Calculated properties

crystal; symmetry; case; theory; result
Sr6AsS4; Cmcm; -; r2SCAN+rVV10; number of interstitial electrons per formula unit 0.31
SrMg30ZnO32; P4/mmm, no. 123; -; r2SCAN; "mean Bader atomic volume of strontium 13.1 Å^3; mean Bader atomic volume of magnesium 4.5 Å^3; mean Bader atomic volume of zinc 8.4 Å^3; mean Bader atomic volume of oxygen 14.3 Å^3"
Ba2AuZn3In4; P-4m2, no. 115; -; r2SCAN; "reflectance at 450 nm 54 %; reflectance at 550 nm 55 %; reflectance at 633 nm 59 %; reflectance at 650 nm 60 %"
Li2GeAt4; C2/m, no. 12; -; r2SCAN+rVV10; "energy above the convex hull 36 meV/atom; ρ_calc 6.58 g/cm³; SOC-corrected formation energy -0.588 eV/atom"
Ti2Ru; I4/mmm; -; r2SCAN; "absorption cross section per particle volume (C_abs/V) for a small sphere immersed in water, 400 to 700 nm 8.7 μm²/μm³; absorption cross section per particle volume (C_abs/V) for a small sphere immersed in water, 700 to 1350 nm 4.8 μm²/μm³"
CsAg2NbBr8; P-1, no. 2; -; r2SCAN+rVV10; "V_zz(Nb) 3.24 ×10²¹ V/m²; EFG asymmetry (Nb) 0.72; size of the Nb NMR quadrupolar coupling C_Q 25.1 MHz; highest pure quadrupole resonance frequency of niobium 4.00 MHz"
PdAu6Zn5; Cmmm, no. 65; -; r2SCAN; ρ × λ (worst axis) 10.9 ×10⁻¹⁶ Ω m²
MnRuIrSn; F-43m; -; r2SCAN; "imaginary part of the dielectric constant due to interband transitions at 0.5 eV 20; imaginary part of the dielectric constant due to interband transitions at 0.75 eV 15; imaginary part of the dielectric constant due to interband transitions at 1 eV 19; imaginary part of the dielectric constant due to interband transitions at 1.25 eV 17; imaginary part of the dielectric constant due to interband transitions at 1.5 eV 17; imaginary part of the dielectric constant due to interband transitions at 2 eV 15"
BaAlSi; P63/mmc, no. 194; -; r2SCAN; ρ × λ (worst axis) 49.8 ×10⁻¹⁶ Ω m²
Hf5MnRu4; P4/mmm, no. 123; 99Ru Mössbauer spectrum; r2SCAN; average isomer shift relative to Ru metal -0.08 mm/s
Ca3UPu2N6; C2/m, no. 12; -; r2SCAN; net magnetization 0.83 μB/atom
Zr2WIn; P4/mmm; -; r2SCAN; "absorption cross section per particle volume (C_abs/V) for a small sphere immersed in water, 400 to 700 nm 8.8 μm²/μm³; absorption cross section per particle volume (C_abs/V) for a small sphere immersed in water, 700 to 1350 nm 4.6 μm²/μm³"
La3NiAl2O9; P-3m1, no. 164; -; r2SCAN+U; N(E_F) 0.11 per eV per atom
MgSnGe2O6; C2/c; -; r2SCAN shifted to the HSE06 gap; "refractive index at 589 nm for light polarized along b 1.92; n(589 nm) at 26° from the a axis 1.94; refractive index (589 nm, 45° from c) 1.99"
YNiIrSi2; I-4m2, no. 119; -; r2SCAN; "relative change in magnetic moment per unit volumetric strain, (dM/M)/(dV/V) 3.18; bulk modulus 159 GPa"
C16H15NO5; P21, no. 4; -; r2SCAN+SOC; "valence-band spin splitting 0.00 meV; SOC-induced conduction-band spin splitting 0.00 meV"